Simulation summary

CsLiTlBi (R3m) | r2SCAN | m$_{e}$*: 0.28 m_e